Calculated properties

Crystal; Space group; Functional; Result
monoclinic AlAu3Ti2; P2/m, No. 10; DFT (r2SCAN); Fermi-level density of states 0.46 per eV per atom
tetragonal ZnNi7Sb2As2; I4/mmm, No. 139; DFT (r2SCAN); "average Bader charge of Ni -0.08 e; average Bader charge of Zn 0.29 e; average Bader charge of Sb 0.26 e; average Bader charge of As -0.13 e"
Ag2CdO4; I41/amd; hybrid DFT (HSE06); "computed smallest valence-to-conduction band separation at the same k-point 2.27 eV; computed Eg (with SOC) 1.98 eV"
orthorhombic lead formate (C2H2O4Pb); P212121, No. 19; hybrid DFT (HSE06); computed band-gap energy 5.21 eV